First-principles data

We ran ωB97M-V/SMD//B3LYP-D4 on the Si-H bond of SiH$_2$(SiH$_3$)-H, a model cluster for silicon, oxidized by aqueous peroxyacetic acid in the presence of HF (3 additional explicit water molecules, 1 M preassociated etchant, single-step oxidation) (remark: this method missed its lab check; the change with temperature is unreliable) and found that its Δ‡G at 80 °C (greatest increase from the reactants or any preceding local minimum) is 148.4 kJ/mol and its log10(k$_{Eyring}$/s⁻¹) per bond at 80 °C with 1 mol/L pre-associated etchant is -9.1.
We ran ωB97M-V/SMD//B3LYP-D4 on H$_3$O⁺-assisted hydrolysis of In(OH)$_2$(H$_2$O)–PH$_2$ (a cluster mimicking InP) at the In–P bond in water (microsolvated by 6 additional H2O, c(etchant) = 1 mol/L, bond hydrolysis) (remark: this method missed its lab check; the change with temperature is unreliable; the metal has fewer neighbors than in many solids, so may react far more easily than its film; the metal may hold too few waters; ωB97M-V's barriers on metals are below measured ones) and found that its Δ‡G at 80 °C (greatest increase from the reactants or any preceding local minimum) is 89.0 kJ/mol, its log₁₀(k$_{TST}$/s⁻¹) per bond (80 °C, [etchant] = 1 M) is -0.3, its Δ‡G at 160 °C (greatest increase from the reactants or any preceding local minimum) is 90.6 kJ/mol and its log₁₀(k$_{TST}$/s⁻¹) per bond (160 °C, [etchant] = 1 M) is 2.0.
We ran ωB97M-V/SMD//B3LYP-D4 on the SiF$_3$-NHSiH$_3$ + H2O reaction in aqueous solution (Si–N cleavage, silicon nitride cluster model) (with 1 more explicit water, in pure H2O, adduct-forming associative path) (remark: this method missed its lab check; the change with temperature is unreliable; ωB97M-V's Si-N barriers are far below those from measured etch rates) and found that its Δ‡G at 80 °C (greatest increase from the reactants or any preceding local minimum) is 66.5 kJ/mol, its log10 of the per-bond transition state theory rate in s⁻¹ at 80 °C in pure H2O is 3.0, its Δ‡G at 160 °C (greatest increase from the reactants or any preceding local minimum) is 80.5 kJ/mol and its log10 of the per-bond transition state theory rate in s⁻¹ at 160 °C in pure H2O is 3.3.
When the aqueous AlCl2(H2O)-OAl(OH)2(H2O) + H2O2 reaction (Al–O cleaved, etchant O–O bond preserved, Al2O3 cluster model) (3 further explicit waters, etchant at 1 mol/L, a path on which the metal first binds the new group) is calculated with ωB97M-V/SMD//B3LYP-D4 (remark: this method missed its lab check; the change with temperature is unreliable; the metal has fewer neighbors than in many solids, so may react far more easily than its film; the metal may hold too few waters; ωB97M-V's barriers on metals are below measured ones; forms with a further bridge, which can be much lower, were left out), the Δ‡G at 80 °C (greatest increase from the reactants or any preceding local minimum) is 53.1 kJ/mol and the log₁₀(k$_{TST}$/s⁻¹) per bond (80 °C, [etchant] = 1 M) is 5.0.
We ran ωB97M-V/SMD//B3LYP-D4 on the aqueous cleavage of the Hf-N bond of HfF3-NHHf(OH)3 (a cluster model of the oxidised surface of a nitride of Hf) by F⁻ (3 further explicit waters, etchant at 1 mol/L, a path on which the metal first binds the new group) (remark: this method missed its lab check; the change with temperature is unreliable; the metal has fewer neighbors than in many solids, so may react far more easily than its film; the metal may hold too few waters; ωB97M-V's barriers on metals are below measured ones; forms with a further bridge, which can be much lower, were left out) and found that its Δ‡G at 80 °C (greatest increase from the reactants or any preceding local minimum) is 99.3 kJ/mol and its log₁₀(k$_{TST}$/s⁻¹) per bond (80 °C, [etchant] = 1 M) is -1.8.
We ran ωB97M-V/SMD//B3LYP-D4 on the aqueous cleavage of the Hf-N bond of Hf(NH2)3-NHHf(NH2)3 (a cluster model of a nitrogen-rich nitride of Hf) by OH⁻ (microsolvated by 3 additional H2O, c(etchant) = 1 mol/L, bond hydrolysis) (remark: this method missed its lab check; the change with temperature is unreliable; the metal has fewer neighbors than in many solids, so may react far more easily than its film; the metal may hold too few waters; ωB97M-V's barriers on metals are below measured ones; forms with a further bridge, which can be much lower, were left out) and found that its Δ‡G at 80 °C (greatest increase from the reactants or any preceding local minimum) is 60.7 kJ/mol and its log₁₀(k$_{TST}$/s⁻¹) per bond (80 °C, [etchant] = 1 M) is 3.9.
We ran ωB97M-V/SMD//B3LYP-D4 on the SiF$_2$–NH linkage (Si–N) in the cyclic silicon nitride cluster SiF$_2$NH(SiH$_2$NH) cleaved by HF together with H$_3$O⁺ in aqueous solution (extra explicit H2O: 3, etchant: 1 mol/L, preassociated, mechanism: associative) (remark: this method missed its lab check; the change with temperature is unreliable; rough, as its top isn't a saddle; ωB97M-V's Si-N barriers are far below those from measured etch rates) and found that its Δ‡G at 80 °C (greatest increase from the reactants or any preceding local minimum) is 36.4 kJ/mol and its log10(k$_{Eyring}$/s⁻¹) per bond at 80 °C with 1 mol/L pre-associated etchant is 7.5.
We ran ωB97M-V/SMD//B3LYP-D4 on the aqueous cleavage of the Al-N bond of Al(NH2)2(NH3)-NHAl(NH2)2(NH3) (a cluster model of AlN) by HF2⁻ (3 further explicit waters, etchant at 1 mol/L, a path on which the metal first binds the new group) (remark: this method missed its lab check; the change with temperature is unreliable; the metal has fewer neighbors than in many solids, so may react far more easily than its film; the metal may hold too few waters; ωB97M-V's barriers on metals are below measured ones; forms with a further bridge, which can be much lower, were left out) and found that its Δ‡G at 80 °C (greatest increase from the reactants or any preceding local minimum) is 43.6 kJ/mol and its log₁₀(k$_{TST}$/s⁻¹) per bond (80 °C, [etchant] = 1 M) is 6.4.